Simulation summary

Ti$_{2}$SSe$_{3}$ in P3m1, No. 156, with the lattice vectors of Sn$_{2}$SSe$_{3}$ by LDA → calculated band gap 0.00 eV
CrSb$_{2}$F$_{12}$ in P$\bar{1}$, No. 2 by HSE06 → calculated band gap 2.10 eV
C2Si in P3m1 by PW91 → calculated band gap 1.35 eV
MnMgCl$_{2}$Br$_{2}$ in C2/m, No. 12 by r2SCAN0 → calculated band gap 5.64 eV
LiNi$_{2}$Si (lithium nickel silicide) in P6$_{3}$/mmc, No. 194 by PBEsol → calculated band gap 0.00 eV
wurtzite AlSb in P6$_{3}$mc, No. 186 by LDA → calculated band gap 0.98 eV; vs experimental value: AlSb (F-43m): band gap = 1.6 eV (300 K)
Al$_{3}$GaAs$_{4}$ (aluminum gallium arsenide) in P$\bar{4}$3m, No. 215, biaxially strained by +3% in the (111) plane by PBE → calculated band gap 0.67 eV; vs experimental value: unstrained Ga0.25Al0.75As (alloy, F-43m): band gap = 2.0 eV (300 K, indirect, Schottky barrier photoresponse)
YInN$_{2}$ (yttrium indium nitride) in P4/nmm, No. 129, +0.8% [110] uniaxial strain by HSE06@PBE → calculated band gap 1.69 eV
cubic CsPbBr$_{3}$ in Pm$\bar{3}$m, No. 221 by GW (G₀W₀@PBE) → calculated band gap 2.50 eV
TaNbC$_{2}$ (tantalum niobium carbide) in R$\bar{3}$m, No. 166, ε$_{biax}$ = +3% in the (0001) plane, all other strains zero by PBEsol → calculated band gap 0.00 eV
TiIn intermetallic in Pm$\bar{3}$m, No. 221, with the lattice vectors of HfIn by AM05 → calculated band gap 0.00 eV
TiSnSi$_{2}$O$_{8}$ in Immm, No. 71, with the lattice vectors of SnGeSi$_{2}$O$_{8}$ by PBE → calculated band gap 1.86 eV
CoNiSn$_{4}$ intermetallic in R$\bar{3}$m, No. 166 by WC → calculated band gap 0.00 eV
Ba$_{3}$O$_{2}$Se in P$\bar{3}$m1, No. 164, with the lattice vectors of Sr$_{3}$O$_{2}$Se by HSEsol → calculated band gap 1.81 eV
In$_{3}$Ga$_{2}$AlAs$_{6}$ (indium gallium aluminum arsenide) in P3m1, No. 156 by HSE06 → calculated band gap 0.54 eV
K2NaAsCl6 in Fm-3m by PBE+rVV10L → calculated band gap 3.08 eV